formula	symmetry	theory	result
Ba3Ni7B2	R-3m	r²SCAN+Gutzwiller	ratio of the Gutzwiller effective mass to the band mass 1.02; γ per f.u. (Gutzwiller) 8.9 mJ/(mol K²); Gutzwiller rms local moment √⟨m_z²⟩ at the most magnetic site 0.72 Bohr magnetons
Ba8Sb4H2O	No. 139	r2SCAN	rigidity modulus 22 GPa; elastic modulus 54 GPa
La4BiTe3	No. 139	the RPA on the bulk modulus (on r²SCAN's orbitals)	bulk modulus in the random-phase approximation 64 GPa
Ba2MnO3	No. 15	r2SCAN	compression modulus 80 GPa